formula	space group	functional	incompressibility [GPa]
Zr-Pt-Cu compound ZrPt2Cu	No. 123	DFT (r2SCAN)	203